Simulation summary

[RPBE ΔSCF on r2SCAN+rVV10 geometries] W(110), with half a layer of O in threefold hollows (2×1), surface W atom (bonded to 10 W, and to F of the adsorbate; 1.2 Å below the adsorbate-free surface's top heavy atom) beside reacted MoF6 (split into F5Mo (on O and W) and F (on W)), coverage 0.88 per nm² (remark: its lab check passed, but had no case like this; other products may be lower): W 4f7/2 core-level binding energy (CLBE, Fermi-level reference, aligned to one measured peak) = 31.31 eV, ΔEB(W 4f7/2) relative to the substrate line = -0.08 eV